Calculated properties

| formula | space group | system | method | result |
|---|---|---|---|---|
| Fe2CoPtNi2 | P4mm | - | GGA-PBEsol | a-axis lattice constant 2.570 Å; length of lattice vector c 10.56 Å; mass per unit volume 11.50 g/cc; mean nearest-neighbour distance 2.497 Å; minimum distance between any two atoms 2.475 Å |
| Zr3Sb4 | I4/mmm | Sc substituting for Zr (14-fold site), 1 in 15 | r²SCAN | a-axis lattice constant 3.860 Å; length of lattice vector c 22.58 Å; average of the 14 shortest interatomic distances from the doping site 3.407 Å; relative change in volume per atom 0.814 % |